Sc2IrAl [F-43m]
functional: r2SCAN
rigidity modulus: 56 GPa
elastic modulus (E): 148 GPa

ordered SnTe₀.₅Se₀.₅ [P2₁/m]
functional: r2SCAN+rVV10
rigidity modulus: 18 GPa
elastic modulus (E): 44 GPa

vanadyl arsenate [C2]
functional: r2SCAN+U
rigidity modulus: 40 GPa
elastic modulus (E): 90 GPa

CdAsP [P4₁22]
functional: r2SCAN
rigidity modulus: 25 GPa
elastic modulus (E): 64 GPa

L21 InAg₂Sc
functional: r2SCAN
rigidity modulus: 29 GPa
elastic modulus (E): 78 GPa

AgCuNiO4 [P2/m]
functional: r2SCAN
rigidity modulus: 38 GPa
elastic modulus (E): 95 GPa

copper diphosphide [P2₁/c]
functional: r2SCAN
rigidity modulus: 58.9 GPa
elastic modulus (E): 147 GPa

W₃Ta₂OsGa₂Mg₂Sr₂Ba₈O₃₀ [Immm]
functional: r2SCAN+U
rigidity modulus: 87 GPa
elastic modulus (E): 220 GPa

BeNbZr₂B₅ [P3m1]
functional: r2SCAN
rigidity modulus: 228 GPa
elastic modulus (E): 520 GPa

AgCu₄Dy [F4̄3m]
functional: PBEsol
rigidity modulus: 48 GPa
elastic modulus (E): 128 GPa

ScSI [Pmmn]
functional: r2SCAN+rVV10
rigidity modulus: 19 GPa
elastic modulus (E): 46 GPa

indium vanadate [P2₁/m]
functional: r2SCAN+U
rigidity modulus: 52 GPa
elastic modulus (E): 136 GPa